formula  symmetry  case  functional  result
YbAu intermetallic  Pnma, orthorhombic  (001)-oriented surface, YbAu termination above YbAu  r2SCAN meta-GGA  surface relaxation Δz of the outer Au atoms (relative to the slab center, outward positive) -0.15 Å; surface relaxation Δz of the outer Yb atoms (relative to the slab center, outward positive) -0.06 Å
Sc2TiO5 (scandium titanium oxide)  Cmc21, orthorhombic  (010)-oriented surface, O termination above O and ScTi  r2SCAN meta-GGA  surface relaxation Δz of the outer O atoms (relative to the slab center, outward positive) -0.06 Å
Tb3Pd7P4 (terbium palladium phosphide)  C2/m, monoclinic  (112)-oriented surface, PdP termination above P  r2SCAN meta-GGA  surface relaxation Δz of the outer Pd atoms (relative to the slab center, outward positive) -0.22 Å; surface relaxation Δz of the outer P atoms (relative to the slab center, outward positive) -0.09 Å
SrLaAgTe3 (strontium lanthanum silver telluride)  Cmcm, orthorhombic  (011)-oriented surface, Ag termination above Te  r²SCAN+rVV10  surface relaxation Δz of the outer Ag atoms (relative to the slab center, outward positive) -0.30 Å
CaRu2GeC (001) surface  Cmcm, orthorhombic  a half-occupied layer of CaGe termination above Ru  r2SCAN meta-GGA  surface relaxation Δz of the outer Ca atoms (relative to the slab center, outward positive) -0.20 Å; surface relaxation Δz of the outer Ge atoms (relative to the slab center, outward positive) -0.43 Å
SbO(SO4)  P-1  (100) surface, ending in O over S, O, 2 O and O  r2SCAN meta-GGA  surface relaxation Δz of the outer O atoms (relative to the slab center, outward positive) -0.17 Å
MgZnTe2 (magnesium zinc telluride)  I-42d, tetragonal  (102)-oriented surface, Te termination above Mg2Zn2Te2  r²SCAN+rVV10  surface relaxation Δz of the outer Te atoms (relative to the slab center, outward positive) 0.18 Å
Sc5Si3 (scandium silicide)  P63/mcm, hexagonal  (10-11)-oriented surface, a half-occupied layer of Sc termination above Si, Sc, ScSi, Sc, Si and 2 Sc  r2SCAN meta-GGA  surface relaxation Δz of the outer Sc atoms (relative to the slab center, outward positive) -0.26 Å
NbRuP (niobium ruthenium phosphide)  Pnma, orthorhombic  (210)-oriented surface, P termination above Nb  r2SCAN meta-GGA  surface relaxation Δz of the outer P atoms (relative to the slab center, outward positive) -0.03 Å
TaNiP (tantalum nickel phosphide)  Pnma, orthorhombic  (210)-oriented surface, P termination above Ta  r2SCAN meta-GGA  surface relaxation Δz of the outer P atoms (relative to the slab center, outward positive) 0.03 Å
Cs3Cr2Cl9 (cesium chromium chloride)  P63/mmc, hexagonal  (0001)-oriented surface, Cs termination above 3 Cl  r²SCAN+U+rVV10  surface relaxation Δz of the outer Cs atoms (relative to the slab center, outward positive) -0.10 Å
rhombohedral K2Sn2O3 (0001) surface  -  a half-occupied layer of K termination above Sn  r2SCAN meta-GGA  surface relaxation Δz of the outer K atoms (relative to the slab center, outward positive) -0.15 Å
ZrBi intermetallic  Cmcm, orthorhombic  (010)-oriented surface, Bi termination above 2 Bi  r2SCAN meta-GGA  surface relaxation Δz of the outer Bi atoms (relative to the slab center, outward positive) 0.07 Å
Er3CuSnS7 (erbium copper tin sulfide)  P63, hexagonal  (11-20)-oriented surface, Er termination above Er and 3 S  r2SCAN meta-GGA  surface relaxation Δz of the outer Er atoms (relative to the slab center, outward positive) -0.65 Å
Y5Ge3O (10-10) surface  P63/mcm, hexagonal  Ge termination above Y  r2SCAN meta-GGA  surface relaxation Δz of the outer Ge atoms (relative to the slab center, outward positive) -0.07 Å
Rb3TiF7  P4/mbm  (110) surface, ending in half a plane of Rb2F2 over Rb  r2SCAN meta-GGA  surface relaxation Δz of the outer Rb atoms (relative to the slab center, outward positive) -0.43 Å; surface relaxation Δz of the outer F atoms (relative to the slab center, outward positive) -0.36 Å